Computed values

## tetragonal SrTiO₃, osmium on the titanium site, charge +3, spin 1/2, about C1 symmetry, nucleus: O with 2 Ti at 1.89 to 2.02 Å and 4 Sr at 2.74 to 2.78 Å, 4.35 Å from the atom with the most spin
HSE06 results
remark: some of the distortion may be the host's own
isotropic part of the ¹⁷O hyperfine tensor: -1.18 MHz
¹⁷O anisotropic HFCC A_aniso (A∥ = A_iso + 2A_aniso): -1.23 MHz
¹⁷O quadrupole coupling constant: -0.98 MHz
EFG asymmetry (V_xx − V_yy)/V_zz: 0.31
integrated spin magnetization in the atom's Voronoi volume: 0.007 electrons
atomic p spin population ρ_p (PAW sphere): 0.006 electrons

## HfZrO₄ [No. 7], antimony on the hafnium site, polar orthorhombic phase, Hf and Zr in alternate (001) planes, charge 0, spin 1/2, about C1 symmetry, nucleus: O with 1 Hf at 2.06 Å, 1 Sb at 2.08 Å and 1 Zr at 2.19 Å, 2.08 Å from the atom with the most spin
r2SCAN on HSE06 geometries results
remark: this charge is never the stable one; in a test radical the isotropic part was over 25% off the all-electron value
isotropic part of the ¹⁷O hyperfine tensor: -39.4 MHz
¹⁷O anisotropic HFCC A_aniso (A∥ = A_iso + 2A_aniso): -10.8 MHz

## anatase TiO₂ [No. 141], pair made of fluorine on the oxygen site and nitrogen on the oxygen site, charge +1, spin 1/2, about Cs symmetry, nucleus: O with 3 Ti at 1.91 to 2.00 Å, 2.79 Å from the atom with the most spin, mean of 2 alike
HSE06 results
remark: this charge is never the stable one
isotropic part of the ¹⁷O hyperfine tensor: -9.31 MHz
¹⁷O anisotropic HFCC A_aniso (A∥ = A_iso + 2A_aniso): -5.15 MHz
¹⁷O quadrupole coupling constant: -0.97 MHz
EFG asymmetry (V_xx − V_yy)/V_zz: 0.87
integrated spin magnetization in the atom's Voronoi volume: 0.031 electrons
l = 0 projected spin population in the atom's PAW sphere: 0.001 electrons

## α-quartz SiO₂ [No. 154], pair made of boron on the silicon site and zirconium on the silicon site, charge 0, spin 1/2, about C1 symmetry, nucleus: O with 1 B at 1.49 Å and 1 Si at 1.64 Å, 2.09 Å from the atom with the most spin
DD-PBE0 on HSE06 geometries results
isotropic part of the ¹⁷O hyperfine tensor: -43.9 MHz
¹⁷O anisotropic HFCC A_aniso (A∥ = A_iso + 2A_aniso): -60.6 MHz
¹⁷O quadrupole coupling constant: 7.57 MHz
integrated spin magnetization in the atom's Voronoi volume: 0.349 electrons

## HfO₂ [No. 29], pair made of lanthanum on the hafnium site and lanthanum on the hafnium site, charge -1, spin 1/2, about C1 symmetry, nucleus: O with 3 Hf at 2.07 to 2.14 Å, 2.68 Å from the atom with the most spin
DD-PBE0 on HSE06 geometries results
remark: this charge is never the stable one; the defect's images may have set the spin's place; the electron may be partly the host's own
isotropic part of the ¹⁷O hyperfine tensor: -5.25 MHz
¹⁷O anisotropic HFCC A_aniso (A∥ = A_iso + 2A_aniso): -6.09 MHz
¹⁷O quadrupole coupling constant: 1.21 MHz
integrated spin magnetization in the atom's Voronoi volume: 0.034 electrons

## wurtzite ZnO [No. 186], pair made of indium on the zinc site and nitrogen on the oxygen site, charge +1, spin 1/2, about C1 symmetry, nucleus: O with 4 Zn at 1.97 to 1.99 Å, 3.12 Å from the atom with the most spin
DD-PBE0 on HSE06 geometries results
isotropic part of the ¹⁷O hyperfine tensor: -10.4 MHz
¹⁷O anisotropic HFCC A_aniso (A∥ = A_iso + 2A_aniso): -7.65 MHz
¹⁷O quadrupole coupling constant: -0.54 MHz
integrated spin magnetization in the atom's Voronoi volume: 0.043 electrons

## alpha-Al₂O₃ [No. 167], pair made of hafnium on the aluminum site and a vacant oxygen site, charge 0, spin 1/2, about C1 symmetry, nucleus: O with 3 Al at 1.83 to 1.96 Å and 1 Hf at 2.14 Å, 2.14 Å from the atom with the most spin
PBEsol on HSE06 geometries results
isotropic part of the ¹⁷O hyperfine tensor: -8.74 MHz
¹⁷O anisotropic HFCC A_aniso (A∥ = A_iso + 2A_aniso): -6.25 MHz
¹⁷O quadrupole coupling constant: 2.46 MHz
integrated spin magnetization in the atom's Voronoi volume: 0.053 electrons

## argutite (GeO₂), tungsten on the germanium site, charge +1, spin 1/2, about D2h symmetry, nucleus: O with 2 Ge at 1.89 to 1.94 Å and 1 W at 1.94 Å, 1.94 Å from the atom with the most spin, mean of 4 alike
HSE06 results
isotropic part of the ¹⁷O hyperfine tensor: 4.57 MHz
¹⁷O anisotropic HFCC A_aniso (A∥ = A_iso + 2A_aniso): -2.89 MHz
¹⁷O quadrupole coupling constant: 4.13 MHz
EFG asymmetry (V_xx − V_yy)/V_zz: 0.83
integrated spin magnetization in the atom's Voronoi volume: 0.031 electrons
l = 0 projected spin population in the atom's PAW sphere: -0.001 electrons

## baddeleyite (ZrO₂), cobalt on the zirconium site, charge -2, spin 3/2, about C1 symmetry, nucleus: O with 2 Zr at 1.99 to 2.07 Å and 1 Co at 2.10 Å, 2.1 Å from the atom with the most spin
HSE06 results
isotropic part of the ¹⁷O hyperfine tensor: -12.6 MHz
¹⁷O anisotropic HFCC A_aniso (A∥ = A_iso + 2A_aniso): -2.24 MHz
¹⁷O quadrupole coupling constant: -1.34 MHz
EFG asymmetry (V_xx − V_yy)/V_zz: 0.37
integrated spin magnetization in the atom's Voronoi volume: 0.029 electrons
l = 0 projected spin population in the atom's PAW sphere: 0.004 electrons

## monoclinic Ga₂O₃, pair made of indium on the gallium site and a vacant oxygen site, charge +1, spin 1/2, on the Ga site with 4 O at a mean 1.84 Å and the O site with 3 Ga at a mean 1.91 Å, about Cs symmetry, nucleus: O with 4 Ga at 1.92 to 2.08 Å, 3.99 Å from the atom with the most spin
r2SCAN on HSE06 geometries results
remark: this charge is never the stable one; in a test radical the isotropic part was over 25% off the all-electron value
isotropic part of the ¹⁷O hyperfine tensor: -23.0 MHz
¹⁷O anisotropic HFCC A_aniso (A∥ = A_iso + 2A_aniso): -3.39 MHz

## rutile SnO2 [P42/mnm], N on O's site next to N on O's site, charge +2, spin 1, about C1 symmetry, nucleus: O with 3 Sn at 2.06 Å, 3.61 Å from the atom with the most spin
PBEsol on HSE06 geometries results
isotropic part of the ¹⁷O hyperfine tensor: -6.47 MHz
¹⁷O anisotropic HFCC A_aniso (A∥ = A_iso + 2A_aniso): -3.06 MHz
¹⁷O quadrupole coupling constant: 6.39 MHz
integrated spin magnetization in the atom's Voronoi volume: 0.042 electrons

## rock-salt MgO, iron on the magnesium site, charge +1, spin 5/2, about Oh symmetry, nucleus: O with 1 Fe at 2.05 Å and 5 Mg at 2.12 to 2.18 Å, 2.05 Å from the atom with the most spin, mean of 6 alike
DD-PBE0 on HSE06 geometries results
isotropic part of the ¹⁷O hyperfine tensor: -10.1 MHz
¹⁷O anisotropic HFCC A_aniso (A∥ = A_iso + 2A_aniso): -2.54 MHz
¹⁷O quadrupole coupling constant: -1.61 MHz
integrated spin magnetization in the atom's Voronoi volume: 0.105 electrons

## sinoite (Si₂N₂O), pair made of aluminum on the silicon site and phosphorus on the silicon site, charge +1, spin 1/2, about C1 symmetry, nucleus: O with 2 Si at 1.61 to 1.64 Å, 2.65 Å from the atom with the most spin
r2SCAN on HSE06 geometries results
remark: in a test radical the isotropic part was over 25% off the all-electron value
isotropic part of the ¹⁷O hyperfine tensor: -9.82 MHz
¹⁷O anisotropic HFCC A_aniso (A∥ = A_iso + 2A_aniso): -5.24 MHz

## zircon-type HfSiO₄, pair made of fluorine on the oxygen site and silicon on the hafnium site, charge +2, spin 1/2, about C1 symmetry, nucleus: O with 1 Si at 1.64 Å and 2 Hf at 2.15 to 2.23 Å, 2.55 Å from the atom with the most spin
HSE06 results
isotropic part of the ¹⁷O hyperfine tensor: -15.8 MHz
¹⁷O anisotropic HFCC A_aniso (A∥ = A_iso + 2A_aniso): -16.5 MHz
integrated spin magnetization in the atom's Voronoi volume: 0.094 electrons
l = 0 projected spin population in the atom's PAW sphere: 0.003 electrons
atomic p spin population ρ_p (PAW sphere): 0.084 electrons

## InGaZnO₄ [No. 10], rhodium on the gallium site, Ga and Zn ordered in rows, charge 0, spin 1, about Cs symmetry, nucleus: O with 1 Rh at 2.01 Å and 3 In at 2.21 to 2.24 Å, 2.01 Å from the atom with the most spin
PBEsol on HSE06 geometries results
isotropic part of the ¹⁷O hyperfine tensor: -1.02 MHz
¹⁷O anisotropic HFCC A_aniso (A∥ = A_iso + 2A_aniso): 1.40 MHz
¹⁷O quadrupole coupling constant: -3.19 MHz
integrated spin magnetization in the atom's Voronoi volume: 0.019 electrons

## hexagonal La₂O₃ [No. 164], pair made of hafnium on the lanthanum site and the oxygen self-interstitial, charge +2, spin 1/2, about C1 symmetry, nucleus: O with 1 O at 2.43 Å and 5 La at 2.65 to 2.77 Å, with the most spin
DD-PBE0 on HSE06 geometries results
isotropic part of the ¹⁷O hyperfine tensor: -57.0 MHz
¹⁷O anisotropic HFCC A_aniso (A∥ = A_iso + 2A_aniso): -106 MHz
¹⁷O quadrupole coupling constant: -12.2 MHz
integrated spin magnetization in the atom's Voronoi volume: 0.708 electrons